According to RPBE//rev-vdW-DF2, the decomposition of CO* into C* and O* over Mo(110) with a pre-existing adlayer of 7.1 CO/nm² (A = 1.12 nm²) (remark: the barrier may be too high, as the path starts above the reactants' lowest state; any barrier to entering the layer is left out) has an energy of the activated complex relative to the reactant in the gas phase of 0.41 eV.
According to HSE06 (partly with r2SCAN force constants) + T-matrix, the point defect Ta_{Ge} in Ge (germanium) (charge state -1, 2 unpaired electrons) (remark: not checked against measurements; leaves out scattering by the defect's spin or reorientation; from a small supercell, whose images affect the defect strongly) has a resonance frequency for phonon scattering of 1.7 THz.
According to r2SCAN+rVV10//rev-vdW-DF2, H adatom on the Ir(111) surface with an initial CO areal density of 5.8 nm⁻² (A = 1.03 nm²) (remark: the same calculation in rev-vdW-DF2 missed its lab check on clean surfaces) has an energy of formation from H2(g) of -0.53 eV and a change in adsorption energy relative to the clean surface (positive = weaker binding) of 0.09 eV.
According to transition-state theory on optB88-vdW//r2SCAN+rVV10, the reaction O-H* + HfCp2Cl2 → O-Hf(C5H5)Cl2* + CpH (HfCp2Cl2 = dichlorobis(cyclopentadienyl)hafnium) on amorphous SiO2 with 4.1 OH per nm² (1.45 nm² cell, gas at 10 Pa) (remark: r2SCAN+rVV10 missed its lab check on sticking probabilities; a higher saddle may lie on the way; includes a surface proton's move; one patch of a glass that a learned potential made; the adsorbed and transition states count from slightly different forms of the surface; the slab has a lower form; with estimated vibrations) has a log10 of the net rate per site in s⁻¹ at 150 °C, ignoring competing reactions of -4.7, a log10 of the net rate per site in s⁻¹ at 250 °C, ignoring competing reactions of -2.1, a log10 of the net rate per site in s⁻¹ at 350 °C, ignoring competing reactions of -2.1 and a log10 of the net rate per site in s⁻¹ at 450 °C, ignoring competing reactions of -2.2.
According to RPA+rSE@PBEsol//r2SCAN+rVV10, SiMe3Cl adsorbed on amorphous Si3N4 with 4.3 NH2 and 4.3 NH per nm² (associative (non-dissociative) adsorption at 0.86 nm⁻²) (remark: not checked against measurements; one small patch, and a learned potential made the glass; the surface is metastable, as it has a lower form) has an Ead (negative values indicate attraction to the surface) of -0.49 eV.
According to HSE06, cubic NbO3Sr (structure optimized with r2SCAN) has a ρ₀λ figure of merit in the constant-mean-free-path approximation of 14.8 ×10⁻¹⁶ Ω m².
According to rev-vdW-DF2//r2SCAN+rVV10, bare 4H-SiC(11-20) with adsorbed H2O (coverage 0.93 per nm², reacted: split into OH (on Si) and H (on C), 1 O-H bond opened) (remark: the same calculation in r2SCAN+rVV10 missed its lab check; other products may be lower) has an E_ads for reactive adsorption from the gas phase (negative if exothermic) of -3.28 eV.
According to r2SCAN-D4/SMD//B3LYP-D4, the aqueous cleavage of the Si-O bond of SiH-O at a corner of the cage Si4O6, whose other corners bear H (a cluster model of hydrogen silsesquioxane) by H3PO4 (associative pathway, 3 additional explicit waters, etchant concentration 1 mol/L) (remark: this method missed its lab check; in ωB97M-V/SMD it lies below a neighboring minimum, so is no barrier from that side) has a Gibbs free energy of the first transition state (Si-O bond formation) relative to the separated reactants at 25 °C of 31.0 kJ/mol.